Calculated properties

When a (001)-oriented La4Cu3Si surface (Pm, no. 6) is calculated with DFT (r2SCAN), the specific surface energy is 0.94 J/m2.
When a (001)-oriented Ca2LaGe4 surface (Immm, no. 71) is calculated with DFT (r2SCAN), the specific surface energy is 0.51 J/m2.
When the (001) surface of In3PTe3 (Cm) is calculated with DFT (r2SCAN), the specific surface energy is 0.39 J/m2.
We ran DFT (r2SCAN) on a (100)-oriented Nb48Si15Sb surface (P1, no. 1) and found that its specific surface energy is 2.40 J/m2.
We ran DFT (r2SCAN) on a (01-12)-oriented ordered Sn0.9375Si0.0625S2 surface (R-3m, no. 166) and found that its specific surface energy is 0.44 J/m2.
We ran DFT (r2SCAN) on a (110)-oriented Sn2MoO6 surface (P42/mnm, no. 136) and found that its specific surface energy is 1.11 J/m2.
When a (101)-oriented InSbSe surface (Pnma, no. 62) is calculated with r2SCAN+rVV10, the specific surface energy is 0.48 J/m2.
When a (20-21)-oriented PtIn surface (P63/mmc, no. 194) is calculated with DFT (r2SCAN), the specific surface energy is 1.15 J/m2.